Computed values

rev-vdW-DF2//r2SCAN+rVV10 gives the reaction Zr(HCOO)2* + 2 F* → Zr vacancy + ZrF2(HCOO)2(g) at a top Zr atom (originally bonded to 6 F; already out on the surface, 6.4 Å from its lattice site) on fluorinated monoclinic ZrO2(-111), with 18.0 F per nm² (in a rebuilt form of the surface, 1.33 nm² cell) (remark: not checked against measurements; includes a rearrangement of the surface; the surface has many rebuilt forms, and lower ones may exist; the surface is metastable, as it has a lower form) a desorption energy of the etch product of 2.88 eV.
rev-vdW-DF2//r2SCAN+rVV10 predicts that the reaction Al(N2H4)* + 3 F* → AlF3(N2H4)(g) at the added Al atom (originally bonded to 5 F) on α-AlF3(01-12) with a single AlF3 ad-unit (1.92 nm² supercell) (remark: not checked against measurements; a state may be metastable) has a desorption energy of the etch product of 3.22 eV.